Calculated properties

We ran HSE06 + one-dimensional multiphonon theory on a carbon atom occupying an oxygen lattice site (CO) in hexagonal lanthanum oxide (total magnetic moment 1 μB for q = +3 and 2 μB for q = +2, metastable configuration at q = +2) (remark: one charge is never the lowest (negative U); a lower electronic state was found; the carrier changes its orbital on the way; from an extrapolated curve; near or past the s-wave limit, so it only shows fast capture; such values missed their lab check badly, and real capture can be far faster) and found that its σn (direct multiphonon, 300 K, q = +3) is 2.6e-13 cm², its σn (direct multiphonon, 150 K, q = +3) is 6.2e-13 cm², its σn (direct multiphonon, 450 K, q = +3) is 1.5e-13 cm², its electron trapping coefficient at room temperature via direct multiphonon emission, trap charge state +3 prior to capture is 3e-06 cm³/s and its apparent activation energy for thermally activated electron capture, from σn(T) near 300 K, capture at charge +3 is -0.03 eV.

When the barium–vacancy complex (BaHf–VO) in monoclinic hafnium oxide (P21/c) (charge 0, on the O site with 3 Hf at 2.04 to 2.14 Å, atom: Hf with 6 O at 2.01 to 2.15 Å, 2.3 Å from the defect) is calculated with r2SCAN, the ground-state q_Bader(Hf) is 2.58 e and the Bader charge difference Δq of Hf (defective minus pristine crystal) is -0.07 e.

We ran r2SCAN+rVV10//rev-vdW-DF2 on O loss from MoOCl4* to give MoCl4* and O* on the Si-terminated (110) facet of Mo3Si already carrying 5.2 I adatoms per nm² (lateral cell area: 1.35 nm²) (remark: the same calculation in rev-vdW-DF2 missed its lab check on clean surfaces' barriers; the layer rearranges into a higher form than its reference, and a lower one may exist; it binds differently on the clean surface) and found that its transition-state destabilisation relative to the clean surface, both energies referenced to the gas (positive = less stable) is 2.07 eV.

We ran r2SCAN on r2SCAN+rVV10 geometries on a surface Si atom (bonded to H and 3 O; 1.4 Å below the adsorbate-free surface's top heavy atom) beside reacted SiH3(NMe2) (split into C2H8NSi (on O) and H (on Si)) on dried non-crystalline SiO2 with strained, surface-exposed Si and free OH at an areal density of 1.4 nm⁻² (adsorbed at an areal density of 0.69/nm²) (remark: one small patch, and a learned potential made the glass; the surface is metastable, as it has a lower form; other products may be lower) and found that its ground-state partial charge on Si from Bader analysis is 3.10 e and its final-state Bader charge of Si, including the core-hole charge is 3.07 e.

We ran ωB97M-V/SMD//B3LYP-D4 on the Br2-induced oxidation in water of the Ge–Si linkage in a GeH2(SiH3)–SiH3 cluster representing SiGe (+3 explicit H2O, 1 M etchant, 1-step oxidation) (remark: this method missed its lab check; the change with temperature is unreliable; ωB97M-V's barriers for Ge and SiGe are far above those from measured etch rates) and found that its maximum Gibbs energy rise from the reactants or any minimum to a later transition state at 80 °C is 119.3 kJ/mol and its log10 of the Eyring rate constant per bond (s⁻¹) at 80 °C and 1 M etchant is -4.8.

When gaseous GeMe3(NCO) (name: (isocyanato)trimethylgermane) is calculated with G0W0@ωB97X-D3(BJ)//ωB97X-D3(BJ) (remark: not checked against measurements), the ionization energy of occupied level 10, counted from the highest, degenerate levels grouped is 22.5 eV, the ionization energy of occupied level 11, counted from the highest, degenerate levels grouped is 23.5 eV, the ionization energy of occupied level 12, counted from the highest, degenerate levels grouped is 28.3 eV and the ionization energy of occupied level 13, counted from the highest, degenerate levels grouped is 33.1 eV.

We ran G0W0@ωB97X-D3(BJ)//ωB97X-D3(BJ) on gaseous LaF3 (name: lanthanum trifluoride) (remark: not checked against measurements) and found that its ionization energy of occupied level 7, counted from the highest, degenerate levels grouped is 34.7 eV.

We ran r2SCAN+rVV10 on the band of the torsion of NH2 bonded to Si (mixed with the wag of NH2 bonded to Si; one mode per cell) at the reacting site before the step N-H* + N-Hf(NH2)3* → (N)2Hf(NH2)2* + NH3 (earlier: HfCl4 binds at N-H and loses Cl as HCl, then NH3 replaces the grafted group's Cl with NH2, releasing HCl (three times)) on β-Si3N4(0001) surface terminated with 6.0 NH2 and 6.0 NH per nm² (A_cell = 1.5 nm²) (remark: not checked against measurements) and found that its infrared intensity I⊥ (per cell, field perpendicular to the surface plane) is 0.5 km/mol.

We ran optB86b-vdW on an antiparallel bilayer of Bi2Te3 in AbCaB CbAcB stacking (site order: bottom to top, uppercase = anion) (remark: not checked against measurements) and found that its electrostatic potential offset between vacuum plateaus (top minus bottom) is 59.3 mV, its wavenumber of the rigid-layer shear mode is 11.7 cm⁻¹, its rigid-layer compressional mode frequency is 18.7 cm⁻¹ and its difference in mean electrostatic potential at the atomic sites (upper layer minus lower) is 56.1 mV.

We ran r2SCAN ΔSCF on r2SCAN+rVV10 geometries on an F atom (in F5W; bonded to W; F-W 1.88 Å) of the adsorbed product of the step WF6 → WF5* + F* on clean GaN(10-10) slab (adsorbed at an areal density of 1.01/nm²) (remark: its lab check passed, but had no case like this; the product may have lower forms; less sure, as electrons probably drifted into a level that the hole pulls down) and found that its EB(F 1s) (adsorbate-free surface E_vac = 0, calibrated to one experimental line) is 689.50 eV.

When tungsten carbide (P-6m2) (WC-type, [2-1-10] tension under a constant hydrostatic tensile stress of 2 GPa, other stress components relaxed, stress and strain relative to the hydrostatic state) is calculated with RPBE, the true stress in tension at 15% strain is 53.1 GPa, the true stress in tension at 17.5% strain is 56.8 GPa, the true stress in tension at 20% strain is 59.4 GPa, the true stress in tension at 22.5% strain is 61.0 GPa, the true stress in tension at 25% strain is 61.2 GPa and the true stress in tension at 27.5% strain is 61.0 GPa.

When the etch reaction PbF2(s) + 2 H2(g) → PbH2(g) + 2 HF(g) of bulk crystalline PbF2 (Fm-3m) is calculated with HSE06-D3(BJ)//r2SCAN+rVV10 (remark: only r2SCAN+rVV10 has a lab check's verdict), the ΔE_rxn per atom removed (overall reaction) is 4.23 eV.

We ran PBE0-D3(BJ)//ωB97X-D3(BJ) on the product adduct of the vapor-phase abstraction step Nb(CH3O)5 + O → Nb(CH3O)4(HCHO) + OH (S = 1) (remark: not checked against measurements) and found that its ΔH(298 K) relative to separated reactants is -150.5 kJ/mol.

We ran HISS on a near-interface Si vacancy at nitrided SiO2 on the polar faces of 4H-SiC (3.2 Å deep on the 4H-SiC side of interface 1, nitrided SiO2/Si-face 4H-SiC(0001)) (remark: one site in one model; the defect moves or rebonds away from this site; its rebonding leaves an atom further out short of a bond; the same calculation in HSE06 missed its lab check) and found that its E(+2/+1) − EV in terms of the 4H-SiC valence band edge is 1.16 eV and its E(+1/-1) − EV in terms of the 4H-SiC valence band edge is 2.15 eV.

We ran PBEsol ΔSCF on HSE06 geometries on a Ga atom (bonded to 1 H at 1.77 Å, 3 N at 1.98 to 2.09 Å and 1 O at 2.04 Å; bonded to the added H; 0.7 Å into the GaN from the interface at the Ga face (0001) of GaN) at interstitial H (charge -1; 0.1 Å into the amorphous Al2O3 from the interface at the Ga face (0001) of GaN) in a stack of Al2O3 on (0001) GaN (remark: atoms' shifts narrowly missed their lab check; one small model of the interface; the glass has partly ordered) and found that its Ga 2p binding energy shift with respect to the same atom without the defect is -0.81 eV, its initial-state contribution to the Ga 2p core-level shift relative to the same atom without the defect is -0.73 eV and its final-state contribution to the Ga 2p core-level shift relative to the same atom without the defect is -0.08 eV.

We ran r2SCAN+rVV10 on w-Zn0.67Mg0.33O with 4.17% Al and 2.08% compensating vacancies on the cation sublattice (0 GPa, one Zn29Mg16Al2O48 quasirandom supercell, spatially uniform +P to −P switching through P6_3/mmc) (remark: not checked against measurements) and found that its energy barrier for polarization reversal is 39.3 meV per formula unit and its ΔE(reversed − initial), same dopant site occupancy is -2.0 meV per formula unit.